germanium in No. 164, In substitutional, under -2% of biaxial strain in the (0001) plane, 1 in 36 by GFN1-xTB (tight binding) → computed E_gap (HOMO-LUMO) 0.000 eV
InGaAs2 in No. 160, neutral As vacancy (next to 1 Ga and 3 In), 32-atom cell by PBE → computed E_gap (HOMO-LUMO) 0.000 eV
β-Ag2Te in P21/c, I substituting for Te, 1 in 8 by PBEsol → computed E_gap (HOMO-LUMO) 0.000 eV
Sc2InAlN4 in No. 10, Mn replacing Sc (site 1 of 2), under -0.5% of biaxial strain in the (001) plane (on the ordered crystal's own axes), 1 in 8 by HSE06 → computed E_gap (HOMO-LUMO) 1.481 eV, cell spin magnetic moment 2 Bohr magnetons, maximum local spin moment 2.038 Bohr magnetons
Sc4InN5 in No. 166, Zr replacing Sc (site 1 of 2), 25% Zr by vdW-DF-cx → computed E_gap (HOMO-LUMO) 0.000 eV
Y4P2S3 in No. 187 by PBEsol (remark: doubtful: the k-points may have missed a band edge, or a crossing of bands) → computed E_gap (HOMO-LUMO) 0.093 eV
Al5PAs4 in No. 160, neutral P self-interstitial, 30-atom cell by HSEsol → computed E_gap (HOMO-LUMO) 0.000 eV
coloradoite (mercury telluride), Bi replacing Te, 25% Bi by PBEsol0 (remark: doubtful: the k-mesh, or the interpolation on it, may be too coarse) → computed E_gap (HOMO-LUMO) 0.000 eV, cell spin magnetic moment 0.250 Bohr magnetons, maximum local spin moment 0.073 Bohr magnetons
hexagonal diamond silicon, neutral H interstitial, 36-atom cell by PBEsol → computed E_gap (HOMO-LUMO) 0.000 eV
Ti3VO8 in No. 6, Cl replacing O (site 3 of 8), 1 in 16 by PBE+U → computed E_gap (HOMO-LUMO) 0.939 eV
cubic strontium disilicide, Ga replacing Si, 1 in 16 by r²SCAN → computed E_gap (HOMO-LUMO) 0.000 eV
MgZn3O4 in No. 25, N replacing O (next to 2 Mg and 2 Zn), 25% N by HSEsol → computed E_gap (HOMO-LUMO) 0.000 eV
Ga7FeSe8 in Cm, middle pair by optB88-vdW (remark: doubtful: the moment doesn't fit the electron count, so bands are partly filled on this k-mesh) → computed E_gap (HOMO-LUMO) 0.000 eV
WMo3Se6Te2 in No. 156, neutral W-on-Se antisite (site 2 of 6), 36-atom cell by vdW-DF-cx (remark: doubtful: the moment doesn't fit the electron count, so bands are partly filled on this k-mesh) → computed E_gap (HOMO-LUMO) 0.000 eV
Sn3Si3Ge10 in No. 44, Mn replacing Sn (next to 2 Ge and 2 Si), 1 in 6 by HSEsol (remark: doubtful: the moment doesn't fit the electron count, so bands are partly filled on this k-mesh) → computed E_gap (HOMO-LUMO) 0.000 eV, cell spin magnetic moment 4 Bohr magnetons, maximum local spin moment 3.979 Bohr magnetons
Ge5Si3 in No. 160, neutral Ge vacancy (site 4 of 10), 48-atom cell by PBE → computed E_gap (HOMO-LUMO) 0.000 eV
mercury sulfide in No. 186, neutral Hg vacancy (site 3 of 3), 36-atom cell by r2SCAN+D3(BJ)-ATM (remark: doubtful: the moment doesn't fit the electron count, so bands are partly filled on this k-mesh) → computed E_gap (HOMO-LUMO) 0.000 eV
Si3Ge2Sn in No. 44, neutral Ge vacancy (next to 2 Ge and 2 Si), 30-atom cell by RPBE → computed E_gap (HOMO-LUMO) 0.000 eV
monoclinic zinc tungstate, neutral F interstitial, 24-atom cell by HSE06@PBE → computed E_gap (HOMO-LUMO) 2.842 eV, cell spin magnetic moment 1 Bohr magnetons, maximum local spin moment 0.417 Bohr magnetons
Ge7Si in R3m, Al substituting for Ge (site 3 of 7), 1 in 28 by PBEsol → computed E_gap (HOMO-LUMO) 0.000 eV
CdZnO2 in P3m1, Co substituting for Zn, 1 in 9 by PBEsol (remark: doubtful: the moment doesn't fit the electron count, so bands are partly filled on this k-mesh) → computed E_gap (HOMO-LUMO) 0.000 eV
Ge3Si11 in R3m, neutral Si vacancy (site 7 of 11), 42-atom cell by GFN1-xTB (tight binding) → computed E_gap (HOMO-LUMO) 0.000 eV
WMoS2Se2 in No. 187, F replacing S, 1 in 8 by HSE06+D3(BJ)-ATM (remark: doubtful: the step to a band edge, which was taken from another method's bands, may not hold here) → computed E_gap (HOMO-LUMO) 0.000 eV
Sn3GeSi2N8 in No. 6, neutral Sn-on-Si antisite (site 1 of 2), 28-atom cell by revPBE+D3(BJ) → computed E_gap (HOMO-LUMO) 1.126 eV